Calculated properties

| Crystal | System | Method | Remark | Fermi-level-independent charge state in the band gap of amorphous In2O3 [e] |
|---|---|---|---|---|
| an O vacancy with added H near the interface of amorphous HfO2 on amorphous In2O3 | 1.3 Å into the amorphous In2O3 from interface 1 | r²SCAN | one site in one model; shallow levels aren't counted; the passivant doesn't stay bonded at the defect; its depth differs with its charge | 3 |